r2SCAN, of the electrons alone, at long wavelengths predicts that monoclinic CsBTeS in C2/m, monoclinic has a birefringence Δn of 0.473 and a n of 1.964.